## PbCd2ZnSe4 (space group #1), P1-type order, 58% pairs of dissimilar atoms
HSE06 hybrid DFT results
E − E(Cm order, 46% unlike pairs): -4.356 meV atom⁻¹